Calculated properties

According to r2SCAN shifted to the HSE06 gap, rhombohedral Rb2PbTe3O12 (R-3m, rhombohedral) has a refractive index at long wavelengths of 1.89, an electronic permittivity of 3.56, a refractive index at 589 nm of 1.95, a birefringence at long wavelengths of 0.001, a birefringence at 589 nm of 0.007 and an onset of direct absorption at 1 per μm of 3.16 eV.
At the DFT-r2SCAN level, Sr3Ni (Pnma) shows a mean Bader basin volume (Sr) of 32.8 Å³ and a mean Bader basin volume (Ni) of 54.3 Å³.
According to DFT-r2SCAN, VRuIr (Cmcm) has a wavelength (dip in reflectance) of 690 nm and a reflectance (dip in reflectance) of 61 %.
According to DFT-r2SCAN, orthorhombic Ba2AgZn5 (Cmcm, orthorhombic) has an interband ε2 (3 eV) of 8.8 and an interband ε2 (5 eV) of 3.4.
According to DFT-r2SCAN, tetragonal BaSr2CaPt (P4/mmm, tetragonal) has a site moments (Ba) of 0.08 μB.
According to DFT-r2SCAN, CaAuGa (Imm2) has a states at the Fermi level of 0.46 per eV per atom.
According to DFT-r2SCAN, orthorhombic YPd2Ga5 (Immm, orthorhombic) has an elastic constant (C44) of 26.6 GPa, an elastic constant (C55) of 29.7 GPa and an elastic constant (C66) of 34.0 GPa.
At the DFT-r2SCAN level, tetragonal ScHf4Ru5 (P4/mmm, tetragonal) shows a nearest neighbours (Hf–Ru) of 2.74 Å and a nearest neighbours (Sc–Ru) of 2.82 Å.
According to DFT-r2SCAN, Sc2Mn4Si3C3 (C2/c) has a net magnetic moment of 0.00 μB per atom.
According to DFT-r2SCAN, Cs2Zn3RhF12 (R-3m) has a net magnetic moment of 0.05 μB per atom.
At the DFT-r2SCAN level, tetragonal SrFeIrP2 (I-4m2, tetragonal) shows an electrons per atom (filled shells, Fe 3d) of 6.9, a band centre from the Fermi level (filled shells, Fe 3d) of -2.58 eV, an electrons per atom (filled shells, Ir 5d) of 8.1, a band centre from the Fermi level (filled shells, Ir 5d) of -4.06 eV, an electrons per atom (filled shells, P 3p) of 3.9 and a band centre from the Fermi level (filled shells, P 3p) of -4.66 eV.
According to DFT-r2SCAN, MnPt5Zn2 (I4/mmm) has a sizes of spin moments (with spin-orbit coupling, Mn) of 4.15 μB and a sizes of spin moments (with spin-orbit coupling, Pt) of 0.09 μB.
At the r2SCAN+rVV10 level, Rb4Y3ScTe8 (R-3m) shows a calculated band gap of 1.43 eV.
According to DFT-r2SCAN, tetragonal Zr2Zn2In (P4/mbm, tetragonal) has a states at the Fermi level per eV per atom of its element (Zr 4d) of 0.80, a states at the Fermi level per eV per atom of its element (Zn 3d) of 0.015, a states at the Fermi level per eV per atom of its element (In 5s) of 0.012 and a states at the Fermi level per eV per atom of its element (In 5p) of 0.086.
According to r2SCAN+U, trigonal AgNiRuF6 (P-31c, trigonal) has a mean Bader charge (Ag) of 0.86 e, a mean Bader charge (Ni) of 1.49 e, a mean Bader charge (Ru) of 1.79 e and a mean Bader charge (F) of -0.69 e.
At the DFT-r2SCAN level, tetragonal ordered Mg2In0.5Ga0.5 (P4/mmm, tetragonal) shows a mean Bader charge (Mg) of 1.42 e, a mean Bader charge (In) of -2.62 e and a mean Bader charge (Ga) of -3.05 e.